- H2S3Cl3F3 [P1]: r2SCAN+D4 net magnetization 0.00 Bohr magnetons per atom
- WAsOF7 [P1]: r2SCAN+D4 net magnetization 0.00 Bohr magnetons per atom